With HISS, we obtain for interstitial H near the SiO2/Si0.75Ge0.25(110) interface, with the Si0.75Ge0.25 strained to Si (amorphous SiO2 layer, 1.3 Å away from interface 1, bonded to 1 oxygen when the charge is +1 and to 1 silicon when it is -1) (remark: one site in one model; a metastable level in HSE06; its rebonding leaves an atom further out short of a bond; the same calculation in HSE06 missed its lab check) a trap energy E_T − E_V for the +1/0 transition, with respect to the Si0.75Ge0.25 valence band of 0.84 eV and a trap energy E_T − E_V for the 0/-1 transition, with respect to the Si0.75Ge0.25 valence band of 0.55 eV.
Calculations on a near-interface hydrogen interstitial in HfO2/SiO2/strained Si0.75Ge0.25(001) (lattice-matched in plane to Si) (0.0 Å into the Si0.75Ge0.25 from interface 1, the upper (001) face of Si0.75Ge0.25 against SiO2, bonded to 1 Ge + 1 Si at charge +1, bonded to 1 Si at charge -1) with r2SCAN (remark: one site in one model; the same calculation in HSE06 missed its lab check) yield a trap energy E_T − E_V for the +1/0 transition, with respect to the Si0.75Ge0.25 valence band of 0.25 eV and a trap energy E_T − E_V for the 0/-1 transition, with respect to the Si0.75Ge0.25 valence band of 0.47 eV.
Calculations on B on Si's site with added H near the interface of pseudomorphic Si0.75Ge0.25 on Si(001) (7.6 Å into the Si0.75Ge0.25 from interface 1) with HSE06 (remark: one site in one model; a metastable level; the passivant doesn't stay bonded at the defect; this method missed its lab check) yield a trap energy E_T − E_V for the -1/-2 transition, with respect to the Si0.75Ge0.25 valence band of 0.41 eV.